Simulation summary

DFT-HSE06 run on Rb₂MnI₄ [I4/mmm], biaxial ε∥ = -0.75%, (001) plane finished: mean atomic volume = 43.9 Å3/atom